First-principles data

* CH3OH adsorbed on Ir(111) precovered with 2.9 CH2CHCH2 per nm², 1.03 nm² cell: rev-vdW-DF2 q_ads (Bader) -0.06 e, work function change upon adsorption, ΔΦ 0.18 eV, maximum harmonic vibrational wavenumber of the adsorbate 3361 cm⁻¹
* CH₂CHCC on the Al/Ru-terminated (110) surface of RuAl: rev-vdW-DF2 q_ads (Bader) -1.33 e, Δφ on adsorption at 1.01 nm² per adsorbate -0.25 eV, maximum harmonic vibrational wavenumber of the adsorbate 3054 cm⁻¹
* CH₃CHCH adsorbate on Ni₂Al₃(10-11), Al-terminated: rev-vdW-DF2 q_ads (Bader) -2.06 e, Δφ on adsorption at 1.21 nm² per adsorbate 0.06 eV, maximum harmonic vibrational wavenumber of the adsorbate 2970 cm⁻¹
* (CH3)2NNH2 adsorbed on Mo(110) precovered with 1.7 C6H6 per nm², 1.75 nm² cell: rev-vdW-DF2 q_ads (Bader) -0.02 e, work function change upon adsorption, ΔΦ -0.54 eV, maximum harmonic vibrational wavenumber of the adsorbate 3276 cm⁻¹
* SiH3Cl adsorbed on Si-terminated NbSi2(10-12) precovered with 7.8 CH3O per nm², 1.53 nm² cell: rev-vdW-DF2 (remark: the surface itself rearranges; an adsorbed state may be short-lived; it may split as it lands) q_ads (Bader) 0.00 e, work function change upon adsorption, ΔΦ -0.01 eV, maximum harmonic vibrational wavenumber of the adsorbate 2202 cm⁻¹
* ring fragment cyclo[C(CHCH)CCCHCH] adsorbed on the Al-terminated NiAl(100) facet: rev-vdW-DF2 q_ads (Bader) -3.22 e, Δφ on adsorption at 1.0 nm² per adsorbate -0.29 eV, maximum harmonic vibrational wavenumber of the adsorbate 3101 cm⁻¹
* AlMe2(OiPr) adsorbed on θ-TaN(0001), with a full layer of NH in the places of the next N, coverage 1.12 per nm², intact: r2SCAN+rVV10 (remark: an idealized termination) adsorbate net charge from Bader analysis 0.04 e, adsorption-induced work function change 1.20 eV
* N2O adsorbed on Ru(0001) precovered with 2.0 CH2CHCHCH2 per nm², 1.02 nm² cell: rev-vdW-DF2 q_ads (Bader) -1.27 e, work function change upon adsorption, ΔΦ 0.35 eV, maximum harmonic vibrational wavenumber of the adsorbate 858 cm⁻¹
* NO on unpassivated hexagonal La₂O₃(0001), 0.83 intact molecules per nm²: r2SCAN+rVV10 adsorbate net charge from Bader analysis -0.16 e, adsorption-induced vacuum level shift 0.13 eV, absolute net spin population of the adsorbate from Hirshfeld analysis 0.93 μ_B
* Hf(NEtMe)4 adsorbed on hydroxylated wurtzite ZnO(0001), with 5.6 bridging OH per nm², coverage 0.69 per nm², intact: r2SCAN+rVV10 (remark: the slab has an unscreened polarization field; a bond of the surface opens) adsorbate net charge from Bader analysis 0.03 e, adsorption-induced vacuum level shift 1.11 eV
* N2O adsorbed on Rh(111) precovered with 9.9 O per nm², 1.01 nm² cell: rev-vdW-DF2 (remark: the search may have missed a lower arrangement of the layer) q_ads (Bader) -0.01 e, work function change upon adsorption, ΔΦ -0.06 eV, maximum harmonic vibrational wavenumber of the adsorbate 2257 cm⁻¹
* SiH2(NEt2)2 adsorbed on amorphous Al2O3 with 7.2 F per nm², coverage 0.45 per nm², intact: r2SCAN+rVV10 (remark: one small patch, and a learned potential made the glass; the surface is metastable, as it has a lower form) adsorbate net charge from Bader analysis 0.08 e, adsorption-induced vacuum level shift -0.94 eV
* SiH₂Cl₂ adsorbed on Cl-precovered (9.2 nm⁻²) Si-terminated TaSi₂(10-12), in-plane cell area 1.53 nm²: rev-vdW-DF2 (remark: the surface itself rearranges; the layer rearranges into a lower form than its reference; it may split as it lands; may include a further rebuilding of the surface; the layer is metastable) q_ads (Bader) 0.00 e, work function change upon adsorption, ΔΦ 0.01 eV, maximum harmonic vibrational wavenumber of the adsorbate 2227 cm⁻¹
* CH3CC adsorbed on Al/Cu-terminated θ-CuAl2(101): rev-vdW-DF2 q_ads (Bader) -2.35 e, Δφ on adsorption at 1.41 nm² per adsorbate -0.23 eV, maximum harmonic vibrational wavenumber of the adsorbate 3011 cm⁻¹
* CH₃NH on a tetragonal MoSi₂(110) surface terminated by both Mo and Si atoms: rev-vdW-DF2 q_ads (Bader) -0.69 e, Δφ on adsorption at 1.25 nm² per adsorbate -0.38 eV, maximum harmonic vibrational wavenumber of the adsorbate 3297 cm⁻¹
* RuCp2 adsorbed on α-quartz SiO2(0001) with 9.7 F per nm², 0.70 intact molecules per nm²: r2SCAN+rVV10 adsorbate net charge from Bader analysis 0.03 e, adsorption-induced vacuum level shift -0.09 eV
* NH2 adsorbed on Si-terminated Mo5Si3(110): rev-vdW-DF2 q_ads (Bader) -0.44 e, Δφ on adsorption at 1.01 nm² per adsorbate -0.39 eV, maximum harmonic vibrational wavenumber of the adsorbate 3435 cm⁻¹
* CHCC adsorbate on Al/Cu-terminated η2-CuAl(001) slab (axes b < c < a): rev-vdW-DF2 q_ads (Bader) -2.04 e, Δφ on adsorption at 1.23 nm² per adsorbate 0.25 eV, maximum harmonic vibrational wavenumber of the adsorbate 3049 cm⁻¹
* SiH3SiH2 adsorbed on Ru/Si-terminated CsCl-type RuSi(110) precovered with 3.1 PF3 per nm², 0.97 nm² cell: rev-vdW-DF2 (remark: an adsorbate has partly split) q_ads (Bader) 0.49 e, work function change upon adsorption, ΔΦ -0.11 eV, maximum harmonic vibrational wavenumber of the adsorbate 2191 cm⁻¹
* SiHI₂ adsorbed at 15.3 Si nm⁻² precoverage on the Ni-terminated δ-Ni₂Si(100) surface (axes b<a<c), in-plane cell area 1.05 nm²: rev-vdW-DF2 q_ads (Bader) -0.20 e, work function change upon adsorption, ΔΦ 0.15 eV, maximum harmonic vibrational wavenumber of the adsorbate 2070 cm⁻¹
* CCHCHCHCHC adsorbate on a Si/Ti-terminated (131) slab of C54-type TiSi₂ (bulk axes a < b < c): rev-vdW-DF2 q_ads (Bader) -3.07 e, Δφ on adsorption at 1.11 nm² per adsorbate -0.04 eV, maximum harmonic vibrational wavenumber of the adsorbate 3065 cm⁻¹
* W(CO)₆ over fluorinated rutile TiO₂(110) bearing F at 5.2 nm⁻² in terminal and 5.2 nm⁻² in bridging sites, 0.87 intact molecules per nm²: r2SCAN+rVV10 (remark: the gap nearly closes, so it's sensitive to the cell and method; the surface is metastable, as it has a lower form) adsorbate net charge from Bader analysis 0.10 e, adsorption-induced vacuum level shift -0.32 eV
* SiH₃N(CH₃)₂* on Co/Si-terminated CoSi(100) precovered with 4.3 PF₃/nm², in-plane cell area 1.17 nm²: rev-vdW-DF2 (remark: an adsorbed state may be short-lived) q_ads (Bader) 0.18 e, work function change upon adsorption, ΔΦ -0.55 eV, maximum harmonic vibrational wavenumber of the adsorbate 3062 cm⁻¹
* HCl adsorbed on the Cl-precovered (6.9 nm⁻²), Al/Rh-terminated RhAl(110) surface, in-plane cell area 1.01 nm²: rev-vdW-DF2 (remark: an adsorbed state may be short-lived) q_ads (Bader) -0.13 e, work function change upon adsorption, ΔΦ -0.02 eV, maximum harmonic vibrational wavenumber of the adsorbate 1354 cm⁻¹